Calculated properties

r2SCAN on r2SCAN+rVV10 geometries run on clean AlN(10-10) surface, surface N atom (bonded to 3 Al, and to Al of the adsorbate; level with the adsorbate-free surface's top heavy atom) beside reacted AlMe2(OiPr) (split into C4H10AlO (on Al and N) and CH3 (on Al)), at a coverage of 0.59/nm² (remark: other products may be lower) finished: ground-state Bader charge of N = -2.40 e, final-state Bader charge of N, including the core-hole charge = -1.77 e